Q: What does r²SCAN give for Hg2Zn3(CN)4Cl2 (space group C222)?
A: The clamped-ion dielectric permittivity ε(∞) is 2.40.

Task: estimate the r²SCAN result for hexagonal IrLi2Si3 (space group P6_3/mmc, no. 194).
Answer: intraband plasma energy at the r2SCAN level 4.22 eV, Ziman resistivity ρ_e-ph at T = 77 K (r²SCAN) 3.50 μΩ cm, phonon-limited (1/ρ)(dρ/dT) at T = 300 K from r2SCAN 0.40 % per K, Drude relaxation time at 300 K (r2SCAN) 8.5 fs, electrical resistivity anisotropy ratio (max/min) 1.92 and e-ph-limited resistivity at 300 K, minimised over current direction 22.03 μΩ cm

Task: estimate the HSE result for orthorhombic InNaO6Ti2 (space group Pmc2_1, no. 26).
Answer: computed minimum direct energy gap 4.48 eV, ρ 5.14 g/cm3 and energy above the lowest-energy combination of other phases 45 meV/atom

Task: estimate the r²SCAN result for orthorhombic Au3Cs (space group Cmcm, no. 63).
Answer: ΔE_f -0.27 eV/atom

Task: estimate the r²SCAN result for orthorhombic C2LaNaO6 (space group Pmc2_1, no. 26).
Answer: ρ 3.74 g/cm3 and E_coh 6.01 eV/atom

Task: estimate the r²SCAN result for orthorhombic N3SrTi2 (space group Immm, no. 71).
Answer: average volume per atom 12.6 Å³/atom

Task: estimate the r2SCAN, of the electrons alone, at long wavelengths result for KSnAs (space group P63mc).
Answer: Δn 0.673 and refr. index 2.960

Q: What does r²SCAN give for hexagonal Ge3Sc2Y3 (space group P6_3/mcm, no. 193) (remark: the magnetic order is undecided)?
A: The maximum local magnetic moment is 0.15 μ_B, the saturation magnetic polarisation J_s is 0.04 T, the spin polarization ratio at the Fermi energy (absolute value) is 19 % and the min(E_non-FM) − E_FM is 3 meV per magnetic atom.

Task: estimate the r²SCAN result for orthorhombic LiO5SiU (space group Pnma, no. 62).
Answer: magnetic moment 0.00 μ_B/atom

Task: estimate the r²SCAN result for rhombohedral ClF2Rb (space group R-3m, no. 166).
Answer: magnetic moment 0.00 μ_B/atom

Task: estimate the r²SCAN result for orthorhombic FePSc (space group Pnma, no. 62).
Answer: average volume per atom 14.4 Å³/atom

Q: What does HSE give for Hg2Ge2O5 (space group C2/m)?
A: The magnetic moment is 0.00 μ_B/atom.

Q: What does r2SCAN+rVV10 give for Li8PtN2 (space group P6/mmm)?
A: The average volume per atom is 11.5 Å³/atom.

Q: What does r²SCAN give for CaLaTc4Si4 (space group Cmmm)?
A: The ρ is 6.34 g/cm3, the energy above the lowest-energy combination of other phases is 25 meV/atom, the E_coh is 5.53 eV/atom and the total density of states (TDOS) at E_F is 0.71 per eV per atom.

Task: estimate the r²SCAN result for hexagonal BaK3SbTe (space group P-6m2, no. 187).
Answer: magnetic moment 0.00 μ_B/atom

Q: What does r2SCAN+D4 give for trigonal SSeTa (space group P3m1, no. 156)?
A: The ΔE_f is -1.05 eV/atom.

Task: estimate the HSE result for trigonal AgTe2Y (space group P3m1, no. 156).
Answer: magnetic moment 0.00 μ_B/atom

Q: What does r2SCAN+rVV10 give for hexagonal CsCu3S3 (space group P-62m, no. 189)?
A: The smallest principal plasma frequency ħω_p is 0.08 eV, the flat-surface solar absorptance is 54 %, the plasmonic FOM (−Re ε/Im ε) at 633 nm is 0.00 and the reflectance at 633 nm is 52 %.

Q: What does r2SCAN+rVV10 give for monoclinic CIY (space group C2/m, no. 12)?
A: The smallest principal plasma frequency ħω_p is 0.58 eV, the flat-surface solar absorptance is 61 %, the plasmonic FOM (−Re ε/Im ε) at 633 nm is 0.00, the reflectance at 633 nm is 33 %, the daylight transmittance at a film thickness of 10 nm is 87 % and the polarization-dependent reflectance difference (633 nm) is 62 points.

Task: estimate the GGA-PBE result for tetragonal K2Sb4Zn (space group I-42d, no. 122).
Answer: ΔE_f -0.27 eV/atom

Q: What does r2SCAN+rVV10, for its lowest face give for CaTeBrF (space group P4/nmm)?
A: The γ_s is 0.14 J/m2 and the electron work function is 4.70 eV.

Task: estimate the r²SCAN result for tetragonal BCoNTh (space group P4/nmm, no. 129).
Answer: ΔE_f -1.07 eV/atom

Q: What does r²SCAN give for tetragonal BaNb2O6 (space group P4, no. 75)?
A: The computed Kane parameter E_p for the transition across the lowest direct bandgap is 0.01 eV.

Task: estimate the r2SCAN+rVV10 result for PdCl3 (space group Immm).
Answer: average volume per atom 21.5 Å³/atom

Q: What does r²SCAN give for Cs2PoSe2 (space group Immm)?
A: The magnetic moment is 0.00 μ_B/atom.

Task: estimate the r²SCAN result for LaCuPb3 (space group Pm-3m).
Answer: ρ 9.49 g/cm3, E_coh 3.36 eV/atom and total density of states (TDOS) at E_F 0.674 per eV per atom

Task: estimate the r²SCAN result for hexagonal MgPPd (space group P-62m, no. 189) (species: O2).
Answer: exothermicity of the O2 uptake reaction 9.74 eV per molecule and gravimetric O2 uptake in the first step 7.4 %

Task: estimate the r2SCAN+rVV10 result for K3BC2N2 (space group Imm2).
Answer: average volume per atom 18.3 Å³/atom

Task: estimate the r2SCAN+D4 result for TeI2Br (space group P-421m).
Answer: ΔE_f -0.16 eV/atom

Task: estimate the r²SCAN result for orthorhombic AlInP2 (space group Pmc2_1, no. 26).
Answer: average volume per atom 23.0 Å³/atom

Task: estimate the PBEsol, at 300 K with vibrations result for tetragonal CaP2Ru2 (space group I4/mmm, no. 139).
Answer: finite-temperature volume V at 300 K (DFT-PBEsol, vibrations included) 15.85 Å³/atom

Task: estimate the PBEsol, Reuss's bound at 300 K result for orthorhombic Ge2HoIr (space group Immm, no. 71).
Answer: PBEsol-calculated K_Reuss at 300 K 132.1 GPa